First-principles data

Q³ α-cristobalite SiO2(101) surface (4.9 SiOH nm⁻²), band of the bend of OH bonded to Si (mixed with the Si-O stretch of OH bonded to Si; motion of the slab's own bonds; one mode per cell) at the reacting site before the step O-H* + Hf(OEt)4 → O-Hf(OEt)3* + EtOH, 1.6 nm² per periodic cell | rev-vdW-DF2 (remark: not checked against measurements) | infrared intensity I⊥ (per cell, field perpendicular to the surface plane): 11 km/mol